DFT results

- 2H-Au: WC average DOS within approximately ±0.2 eV of the Fermi level 0.302 states/eV per atom
- MnRh2 [C2/m, #12], on the lattice of MnPd2: DFT (PBEsol) average DOS within approximately ±0.2 eV of the Fermi level 1.369 states/eV per atom, electron spin polarization in an energy window around EF 41.29 %, highest spin magnetic moment among all atomic sites 3.361 Bohr magnetons